Calculations on PtHgCl6 (space group #12) with DFT (LDA) yield an atomic volume of 22.8 A^3/atom.

With LAK, we obtain for VTaN (space group #164) a formation enthalpy of -0.86 eV atom⁻¹.

Calculations on Si2CSn (space group #42) (+2.4% isotropic strain within the (001) plane) with DFT-HSE06 yield a computed minimum vertical band gap of 0.353 eV.

With PET-OMat-S (machine-learned potential), we obtain for half-Heusler PdTiGe (+1.5% biaxial strain in (110), no Poisson relaxation) a strain energy E_s of 7.025 meV atom⁻¹ and a mean in-plane stress σ_∥ (positive = tensile) of 4.122 GPa.